DFT results

compound; case; functional; remark; result
low-density non-crystalline InGaZnO4 (mass density 4.75 g/cm³); "In atom (with a share of the trapped electrons; neighbours O at 2.13 and 2.42 Å; nearest metal Zn at 3.34 Å; 2.55 Å from the defect) at interstitial H (charge -1; as a hydroxyl; nearest metals Zn at 2.4 Å, In at 2.6 Å, In at 2.6 Å, In at 2.9 Å and Zn at 3.2 Å)"; LAK on r²SCAN geometries; "such values missed their lab check, which had only other elements; a learned potential made the glass; it may ionize in a larger cell; metals trap two of the electrons, and in HSE06 such forms are almost never as stable as charge +1"; "¹¹⁵In NMR quadrupolar coupling parameter C_Q -421 MHz; asymmetry parameter of the nuclear quadrupole interaction 0.50"
amorphous phase of In-Ga-Zn-O with 5:1:6 cation stoichiometry; In atom (bonded to 6 O at 2.10 to 2.37 Å), no defects, quench #1; r²SCAN with semicore states; "such values missed their lab check, which had only other elements; a learned potential made the glass"; ¹¹⁵In NMR quadrupolar coupling parameter C_Q -166 MHz
amorphous phase of In-Ga-Zn-O with 4:1:1 cation stoichiometry; "In atom (bonded to 6 O; 3.23 Å from the defect) at an O vacancy holding one H (charge -1; as H on metal; the missing O was bonded to 4 In; nearest metals Ga at 1.7 Å, In at 1.7 Å, In at 1.8 Å, In at 3.2 Å and Zn at 3.6 Å)"; DFT-r2SCAN; "such values missed their lab check, which had only other elements; a learned potential made the glass; it may ionize in a larger cell; metals trap two of the electrons, and in HSE06 such forms are almost never as stable as charge +1"; "¹¹⁵In NMR quadrupolar coupling parameter C_Q -184 MHz; asymmetry parameter of the nuclear quadrupole interaction 0.40"
non-crystalline In2O3; "In atom (bonded to 5 O; to 4 O without the defect; 3.60 Å from the defect) at an O vacancy (charge +2; the missing O was bonded to 4 In; nearest metals In at 2.2 Å, In at 2.3 Å, In at 2.3 Å, In at 2.7 Å and In at 3.6 Å)"; HSE06 on r²SCAN geometries; "such values missed their lab check, which had only other elements; a learned potential made the glass; includes a lasting rearrangement of the glass"; ¹¹⁵In NMR quadrupolar coupling parameter C_Q -215 MHz
amorphous In-Ga-Zn oxide (In:Ga:Zn = 5:1:3); In atom (bonded to 6 O at 2.08 to 2.40 Å), defect-free, quenched sample 3; r²SCAN with semicore states; "such values missed their lab check, which had only other elements; a learned potential made the glass"; ¹¹⁵In NMR quadrupolar coupling parameter C_Q -284 MHz
amorphous phase of In-Ga-Zn-O with 2:1:1 cation stoichiometry; "In atom (bonded to 6 O; 2.65 Å from the defect) at an O vacancy (charge +2; the missing O was bonded to 2 In and 2 Zn; nearest metals Zn at 2.2 Å, Zn at 2.4 Å, In at 2.5 Å, In at 2.7 Å and Ga at 2.9 Å)"; HSE06 on r²SCAN geometries; "such values missed their lab check, which had only other elements; a learned potential made the glass; includes a lasting rearrangement of the glass"; ¹¹⁵In NMR quadrupolar coupling parameter C_Q 337 MHz
amorphous phase of In-Ga-Zn-O with 10:1:1 cation stoichiometry; "In atom (bonded to 5 O; 3.43 Å from the defect) at interstitial H (charge +1; as a hydroxyl; nearest metals In at 2.6 Å, In at 2.7 Å, In at 2.8 Å, Ga at 3.0 Å and In at 3.2 Å)"; HSE06 on r²SCAN geometries; "such values missed their lab check, which had only other elements; a learned potential made the glass; the sign means little, as η is near 1"; ¹¹⁵In NMR quadrupolar coupling parameter C_Q -201 MHz
a-InZnO (In:Zn = 1:2); "In atom (bonded to 5 O; 3.22 Å from the defect) at an O vacancy holding two H (charge 0; as two H on metals; the missing O was bonded to 4 In; nearest metals In at 2.3 Å, In at 2.6 Å, In at 2.6 Å, In at 2.8 Å and Zn at 3.0 Å)"; LAK on r²SCAN geometries; "such values missed their lab check, which had only other elements; a learned potential made the glass"; ¹¹⁵In NMR quadrupolar coupling parameter C_Q -281 MHz
amorphous In-Ga-Zn oxide (In:Ga:Zn = 3:1:2); "In atom (neighbours O at 2.13, 2.22, 2.24, 2.27 and 2.48 Å; H at 1.74 Å; nearest metal Zn at 3.16 Å; 1.74 Å from the defect) at interstitial H (charge -1; as H on metal; nearest metals In at 1.7 Å, In at 3.1 Å, In at 3.3 Å, Ga at 3.6 Å and Zn at 3.7 Å)"; HSE06 on r²SCAN geometries; "such values missed their lab check, which had only other elements; a learned potential made the glass; usually not the lowest form at this charge"; "¹¹⁵In NMR quadrupolar coupling parameter C_Q -474 MHz; asymmetry parameter of the nuclear quadrupole interaction 0.44"
amorphous In-Ga-Zn oxide (In:Ga:Zn = 2:1:2); "In atom (bonded to 6 O; 2.62 Å from the defect) at an O vacancy holding one H (charge +1; as H on metal; the missing O was bonded to 2 In and 2 Zn; nearest metals Zn at 1.8 Å, Zn at 1.9 Å, In at 2.2 Å, In at 2.6 Å and Ga at 3.4 Å)"; HSE06 on r²SCAN geometries; "such values missed their lab check, which had only other elements; a learned potential made the glass"; ¹¹⁵In NMR quadrupolar coupling parameter C_Q 228 MHz
a-InGaO (In:Ga = 1:1); In atom (bonded to 6 O at 2.10 to 2.48 Å), no defects, quench #3; DFT-r2SCAN; "such values missed their lab check, which had only other elements; a learned potential made the glass; the sign means little, as η is near 1"; "¹¹⁵In NMR quadrupolar coupling parameter C_Q -183 MHz; asymmetry parameter of the nuclear quadrupole interaction 0.91"
amorphous phase of In-Ga-Zn-O with 3:1:1 cation stoichiometry; "In atom (bonded to 6 O; 3.90 Å from the defect) at interstitial H (charge +1; as a hydroxyl; nearest metals In at 2.5 Å, Ga at 2.6 Å, In at 2.7 Å, In at 2.7 Å and In at 2.8 Å)"; DFT-r2SCAN; "such values missed their lab check, which had only other elements; a learned potential made the glass"; "¹¹⁵In NMR quadrupolar coupling parameter C_Q 183 MHz; asymmetry parameter of the nuclear quadrupole interaction 0.54"
amorphous phase of In-Ga-Zn-O with 4:2:3 cation stoichiometry; "In atom (bonded to 5 O; 3.21 Å from the defect) at an O vacancy (charge 0; the missing O was bonded to 1 In, 1 Ga and 1 Zn; nearest metals Ga at 1.5 Å, In at 1.7 Å, Zn at 2.3 Å, In at 3.2 Å and Zn at 3.4 Å)"; HSE06 on r²SCAN geometries; "such values missed their lab check, which had only other elements; a learned potential made the glass; the sign means little, as η is near 1"; ¹¹⁵In NMR quadrupolar coupling parameter C_Q 144 MHz
amorphous In-Ga oxide (In:Ga = 3:1); "In atom (with a share of the trapped electrons; neighbours O at 2.10, 2.12, 2.21, 2.30 and 2.40 Å; nearest metal In at 2.80 Å; 2.69 Å from the defect) at interstitial H (charge -1; as a hydroxyl; nearest metals In at 2.7 Å, In at 2.7 Å, In at 2.7 Å, In at 2.8 Å and In at 2.9 Å)"; LAK on r²SCAN geometries; "such values missed their lab check, which had only other elements; a learned potential made the glass; it may ionize in a larger cell; metals trap two of the electrons, and in HSE06 such forms are almost never as stable as charge +1; the sign means little, as η is near 1"; "¹¹⁵In NMR quadrupolar coupling parameter C_Q 241 MHz; asymmetry parameter of the nuclear quadrupole interaction 0.93"
amorphous phase of In-Ga-Zn-O with 2:2:1 cation stoichiometry; "In atom (bonded to 6 O; 2.63 Å from the defect) at interstitial H (charge +1; as a hydroxyl; nearest metals In at 2.3 Å, Ga at 2.6 Å, In at 2.6 Å, In at 2.7 Å and Ga at 2.9 Å)"; DFT-r2SCAN; "such values missed their lab check, which had only other elements; a learned potential made the glass"; "¹¹⁵In NMR quadrupolar coupling parameter C_Q -195 MHz; asymmetry parameter of the nuclear quadrupole interaction 0.69"
a-InZnO (In:Zn = 2:1); "In atom (bonded to 5 O and 1 H; to 5 O without the defect; 1.92 Å from the defect) at interstitial H (charge -1; as H on metal; nearest metals In at 1.8 Å, In at 1.9 Å, Zn at 2.9 Å, In at 3.0 Å and Zn at 3.4 Å)"; LAK on r²SCAN geometries; "such values missed their lab check, which had only other elements; a learned potential made the glass; usually not the lowest form at this charge"; ¹¹⁵In NMR quadrupolar coupling parameter C_Q 64 MHz
amorphous In-Zn oxide (In:Zn = 5:1); In atom (bonded to 6 O at 2.07 to 2.42 Å), defect-free, quenched sample 1; HSE06 on r²SCAN geometries; "such values missed their lab check, which had only other elements; a learned potential made the glass"; ¹¹⁵In NMR quadrupolar coupling parameter C_Q 201 MHz
amorphous In-Ga-Zn oxide (In:Ga:Zn = 3:2:1); "In atom (bonded to 6 O; 3.70 Å from the defect) at an O vacancy (charge 0; the missing O was bonded to 2 In, 1 Ga and 1 Zn; nearest metals Zn at 1.7 Å, Ga at 1.7 Å, In at 2.6 Å, In at 3.0 Å and In at 3.7 Å)"; DFT-r2SCAN; "such values missed their lab check, which had only other elements; a learned potential made the glass"; "¹¹⁵In NMR quadrupolar coupling parameter C_Q 197 MHz; asymmetry parameter of the nuclear quadrupole interaction 0.48"
amorphous In-Ga-Zn oxide (In:Ga:Zn = 1:1:2); "In atom (bonded to 4 O; to 5 O without the defect; 2.91 Å from the defect) at an O vacancy (charge 0; the missing O was bonded to 3 In and 1 Zn; nearest metals In at 1.8 Å, Zn at 1.8 Å, In at 2.2 Å, In at 2.9 Å and Zn at 3.7 Å)"; HSE06 on r²SCAN geometries; "such values missed their lab check, which had only other elements; a learned potential made the glass"; ¹¹⁵In NMR quadrupolar coupling parameter C_Q -420 MHz
a-InGaO (In:Ga = 1:2); In atom (bonded to 5 O at 2.04 to 2.24 Å), no defects, quench #1; DFT-r2SCAN; "such values missed their lab check, which had only other elements; a learned potential made the glass"; "¹¹⁵In NMR quadrupolar coupling parameter C_Q 379 MHz; asymmetry parameter of the nuclear quadrupole interaction 0.74"
amorphous In-Zn oxide (In:Zn = 1:3); In atom (bonded to 5 O at 2.08 to 2.31 Å), defect-free, quenched sample 3; LAK on r²SCAN geometries; "such values missed their lab check, which had only other elements; a learned potential made the glass"; ¹¹⁵In NMR quadrupolar coupling parameter C_Q 255 MHz